{"compound": "non-crystalline In–Ga–Zn oxide with [In]:[Ga]:[Zn] = 2:1:2", "system": "Zn atom (bonded to 4 O; 3.12 Å from the defect) at interstitial H (charge -1; as a hydroxyl; nearest metals Ga at 2.5 Å, Ga at 2.6 Å, Zn at 2.7 Å, Zn at 2.7 Å and Zn at 3.0 Å)", "method": "r2SCAN meta-GGA", "remark": "such values missed their lab check; a learned potential made the glass; it may ionize in a larger cell; metals trap two of the electrons, and in HSE06 such forms are almost never as stable as charge +1; includes a lasting rearrangement of the glass", "zinc-67 quadrupolar coupling C_Q [MHz]": 23.2, "EFG asymmetry parameter η": 0.32}
{"compound": "perovskite phase of LaAlO3", "system": "(001) film at -2% biaxial strain, space group I4/mcm", "method": "DFT (PBEsol)", "remark": "not checked against measurements", "computed band gap [eV]": 3.15}
{"compound": "reaction SiH(NCO)(g) + e⁻ → SiH⁺(g) + NCO(g) + 2e⁻", "method": "PBE0-D3(BJ)//ωB97X-D3(BJ)", "remark": "not checked against measurements", "thermochemical onset at 0 K [eV]": 12.74}
{"compound": "NiSi2", "space_group": "Fm-3m", "system": "interstitial N", "method": "PBEsol + defect scattering theory", "remark": "not checked against measurements; the real crystal may never be dilute in its defects", "residual resistivity increase per at.% of defects, dilute limit [μΩ cm per at.%]": 19.0}
{"compound": "dissociation of adsorbed CCN to adsorbed CN and C on the Si termination of PtSi(011) (cell with b < a < c)", "method": "rev-vdW-DF2", "remark": "not checked against measurements", "reaction energy with each species adsorbed separately [eV]": 0.99}
{"compound": "Si(111):F with one F per top Si", "system": "etch step (*Si)3SiF + H(g) → (*Si)2SiHF + *Si• (H• breaking the Si-Si back bond), 1.15 nm² cell", "method": "r²SCAN+rVV10", "remark": "its electronic state is in doubt", "zero-point energy correction to the reaction energy, from separated reactants to product [eV]": 0.20}
{"compound": "elementary step cyclo[C(CHCH)CCHCHCH]* → cyclo[C(CCH)CCHCHCH]* + H* on the Rh(211) surface", "method": "RPBE//rev-vdW-DF2", "remark": "not checked against measurements", "reaction energy with each species adsorbed separately [eV]": -0.16}
{"compound": "amorphous Al2O3 with 7.2 OH per nm², carrying the product of O-H* + RuO4 → O-RuO3(OH)*", "system": "H2 adsorbed, 1.11 nm² cell", "method": "r²SCAN+rVV10", "remark": "one patch of a glass that a learned potential made; the slab has a lower form", "d_min(H_mol–H_surf) [angstrom]": 2.09, "Bader charge of the adsorbate [e]": 0.01}
{"compound": "amorphous SiO2 with 4.1 OH/nm²", "system": "bis(ethylcyclopentadienyl)ruthenium adsorbed on a full inhibitor layer of acetic acid (bound by AcOH + OH* → C2H3O2* + H2O; 3.4 per nm²), 1.45 nm² cell, gas at 10 Pa", "method": "transition-state theory on HSE06-D3(BJ)//r²SCAN+rVV10", "remark": "not checked against measurements; one patch of a glass that a learned potential made; the slab has a lower form; with estimated vibrations", "log₁₀ of the equilibrium fractional surface coverage of the undissociated molecule at 250 °C, reactions excluded": -7.0}
{"compound": "amorphous In-Zn oxide (In:Zn = 5:1)", "system": "Zn atom (neighbours O at 2.01, 2.09 and 2.13 Å; H at 1.76 and 1.85 Å; nearest metal Zn at 2.88 Å; 1.74 Å from the defect) at an O vacancy holding two H (charge 0; as two H on metals; the missing O was bonded to 4 In and 1 Zn; nearest metals Zn at 1.7 Å, In at 2.4 Å, In at 2.6 Å, In at 2.7 Å and In at 2.7 Å)", "method": "r2SCAN meta-GGA", "remark": "such values missed their lab check; a learned potential made the glass", "zinc-67 quadrupolar coupling C_Q [MHz]": -14.7, "EFG asymmetry parameter η": 0.71}
{"compound": "B1 MgO with 2 substitutional Be on the Mg sublattice per 16-formula-unit supercell", "system": "one quasi-random cell, (001) film at +1% biaxial strain, space group P1, pseudocubic axes a ≤ b", "method": "PBEsol on r²SCAN+rVV10 geometries", "remark": "not checked against measurements", "average Born effective charge of Be along the a axis [e]": 1.90, "mean Born charge of beryllium in the b direction [e]": 1.95, "average Born effective charge of Be along the c axis [e]": 1.92, "average Born effective charge of Mg along the a axis [e]": 1.98, "mean Born charge of magnesium in the b direction [e]": 1.97, "average Born effective charge of Mg along the c axis [e]": 1.96}
{"compound": "electron-impact cracking of C2F3 gas to C2F2⁺ + F + 2e⁻", "system": "parent molecule: trifluorovinyl radical", "method": "CCSD(T)//ωB97X-D3(BJ)", "remark": "not checked against measurements", "thermochemical onset at 0 K [eV]": 14.24}
{"compound": "formation of cyclo[CCCCHCHCH]* and C2* from cyclo[C(CC)CCCHCHCH]* on the Ru(10-15) facet", "method": "rev-vdW-DF2", "remark": "this method missed its lab check", "activation barrier relative to the adsorbed reactant [eV]": 1.36}
{"compound": "loss of one H atom from adsorbed CH3C(O)2CHC(CH2)O to the Mo(110) surface, leaving CH3C(O)2CHC(CH)O* and H*", "method": "r²SCAN+rVV10//rev-vdW-DF2", "remark": "not checked against measurements", "reaction energy with each species adsorbed separately [eV]": -0.20}
{"compound": "AlHCl2 adsorbed on the Co(0001) surface", "method": "detailed balance with unit sticking on r²SCAN+rVV10//rev-vdW-DF2", "remark": "the same calculation in rev-vdW-DF2 missed its lab check on binding energies; a bond is so stretched that an adsorbate may be little more than its pieces; some starts fell apart, so it may be short-lived", "log₁₀ of the desorption rate coefficient in s⁻¹ at 200 °C": -5.1, "log₁₀ of the desorption rate coefficient in s⁻¹ at 300 °C": -1.4, "log₁₀ of the desorption rate coefficient in s⁻¹ at 400 °C": 1.1}
{"compound": "VAl3", "space_group": "I4/mmm, #139", "system": "(1 1 2) slab, axes: 3.8 × 3.8 × 8.3 Å", "method": "RPBE//rev-vdW-DF2", "remark": "not checked against measurements", "surface energy γ [J/m²]": 1.38}
{"compound": "gas-phase reaction SiI3CH2CHCH2 → SiI2CHCHCH2 + HI", "method": "r²SCAN-D4//PBE0-D3(BJ)", "remark": "the same calculation in ωB97M-V missed its lab check on main-group barriers; the saddle lies below the separated products", "single-step activation enthalpy at 298 K [kJ mol⁻¹]": 257.4}
{"compound": "clean TiN(100) surface", "system": "bis(ethylbenzene)molybdenum adsorbed on a full inhibitor layer of 3-hexyne (bound by hexyne → C6H9* + ½ H2; 2.8 per nm²), 1.78 nm² cell", "method": "rev-vdW-DF2//r²SCAN+rVV10", "remark": "not checked against measurements; a structure isn't fully relaxed; its electronic state is in doubt", "E_ads of the molecule (negative = bound) [eV]": -0.72}
{"compound": "amorphous Ga-Zn-O with Ga:Zn = 1:2", "system": "Ga atom (bonded to 4 O; 3.64 Å from the defect) at interstitial H (charge -1; as a hydroxyl; nearest metals Ga at 2.3 Å, Zn at 2.3 Å, Zn at 2.4 Å, Zn at 2.6 Å and Zn at 2.7 Å)", "method": "LAK on r²SCAN geometries", "remark": "such values missed their lab check; a learned potential made the glass; metals trap two of the electrons, and in HSE06 such forms are almost never as stable as charge +1; includes a lasting rearrangement of the glass", "⁷¹Ga QCC (C_Q) [MHz]": -13.5}
{"compound": "vacant O site in low-density amorphous InGaZnO4 (mass density 4.75 g/cm³)", "system": "mean over samples", "method": "HSE06 hybrid DFT", "remark": "a learned potential made the glass; not checked against measurements; the RPA puts such levels lower in energy", "depth of the thermodynamic transition level ε(+2/0) below the CBM, using the most stable site for each charge [eV]": 0.19}
{"compound": "gas-phase dissociative electron attachment e⁻ + Ta(NtBu)(NMe2)2 → Ta(NtBu)(NMe2)⁻ + NMe2", "method": "B2GP-PLYP-D3(BJ)//ωB97X-D3(BJ)", "remark": "not checked against measurements", "thermochemical onset at 0 K [eV]": 3.48}
{"compound": "clean InP(110) surface", "system": "etch step NF3(g) → F (on 1 In) + NF2 (on 1 P) (NF3 breaking its N-F bond), 1.47 nm² cell", "method": "r²SCAN+rVV10", "fluorine-nitrogen distance in the transition-state geometry, for the bond that breaks [angstrom]": 1.59, "lower-bound estimate of the imaginary harmonic frequency at the transition state [1/cm]": 231}
{"compound": "gaseous BCl3", "system": "name: boron trichloride", "method": "ωB97M-V//ωB97X-D3(BJ)", "IE_v [eV]": 11.64, "adiabatic ionization energy (AIE) [eV]": 11.41}
{"compound": "IrO2", "space_group": "P42/mnm, #136", "system": "Al(O) defect, rich limits set by the pure elements or spontaneous vacancies, ignoring other compounds", "method": "optB86b-vdW on r²SCAN geometries", "remark": "not checked against measurements", "defect formation energy of dissolved Al, Ir-rich chemical potentials, bulk Al reference [eV]": 0.93, "defect formation energy of dissolved Al, O-rich chemical potentials, bulk Al reference [eV]": 2.35}
{"compound": "fluorinated m-HfO2(-111) (18.3 F/nm²)", "system": "one impact of a neutral 50 eV Ar atom, incident along the normal, aimed at a point 0.1 Å from the middle of the widest gap between the top atoms, on a line that passes 1.73 Å from F 1.0 Å above the top and 1.85 Å from F 0.3 Å above the top, slab at 0 K", "method": "PBEsol on r²SCAN geometries", "remark": "not checked against measurements; a longer run might end differently; one trajectory, not a mean; too near zero to tell its sign", "total-energy difference, final state (relaxed slab, departed species at rest) minus initial state (undisturbed slab, free projectile) [eV]": 0.05}
{"compound": "bare Cu(111)", "system": "reaction MoO2Cl2 → MoO2Cl* + Cl* at a full inhibitor layer of acetylacetone (enol) (bound by Hacac → C5H7O2* + ½ H2; 2.7 per nm²), less one molecule per cell,, 1.48 nm² cell", "method": "r²SCAN+rVV10", "remark": "not checked against measurements; the inhibitors move aside, over an unknown barrier", "ΔE_rxn (separated reactants → adsorbed products) [eV]": -2.33}
{"compound": "the gas-phase reaction AlH2F → AlF + H2", "method": "transition-state theory on ωB97M(2)//ωB97M-V with Lindemann falloff", "remark": "the same calculation in ωB97M-V missed its lab check on main-group rates; the program warned about an electronic state", "log10(k/s⁻¹) at 300 °C and 100 Pa N2": -20.7}
{"compound": "bare W(110) surface", "system": "HfCl4 adsorbed on a full inhibitor layer of trimethoxy(phenyl)silane (bound by SiPh(OMe)3 → SiC9H13O3* + ½ H2; 1.3 per nm²), 1.48 nm² cell", "method": "r²SCAN+rVV10", "remark": "not checked against measurements; the inhibitors move aside, over an unknown barrier", "E_ads of the molecule (negative = bound) [eV]": -1.64}
{"compound": "aqueous cleavage of the B-O bond of B(OH)2-OSi(OH)3 (a cluster model of borosilicate glass) by water (helped by NH4⁺)", "system": "3 further explicit waters, etchant at 1 mol/L, associative path", "method": "PBE0-D3(BJ)/SMD//B3LYP-D4", "remark": "this method missed its lab check; the change with temperature is unreliable", "log10(k_Eyring/s⁻¹) per bond at 80 °C with 1 mol/L etchant": 2.6}
{"compound": "electron-induced loss of a singly charged chlorine cation from gas-phase GeH3Cl leaving neutral GeH3 and 2 free electrons", "method": "PBE0-D3(BJ)//ωB97X-D3(BJ)", "remark": "not checked against measurements", "thermochemical onset at 0 K [eV]": 17.04}
{"compound": "germanium-doped SnO2 (space group P42/mnm) with 6.25% of the tin substituted (1.7×10²¹ dopant atoms/cm³)", "system": "periodic array of neutral dopants, at the undoped r2SCAN lattice, no spin-orbit coupling", "method": "r2SCAN meta-GGA", "remark": "not checked against measurements", "host-core-aligned shift of the valence band maximum (VBM) with doping [eV]": 0.079, "valence-band-edge spectral weight after doping [%]": 97, "proportion of the VBM wavefunction residing on Ge [%]": 0.0, "dopant-induced CB edge shift (host-core reference) [eV]": -0.121, "spectral weight retained by the conduction band edge [%]": 99, "projection of the CBM state onto Ge [%]": 4.5}
{"compound": "gas-phase dissociative electron attachment e⁻ + GaMe2(NEtMe) → GaMe2⁻ + NEtMe", "method": "B2GP-PLYP-D3(BJ)//ωB97X-D3(BJ)", "remark": "not checked against measurements", "thermochemical onset at 0 K [eV]": 2.53}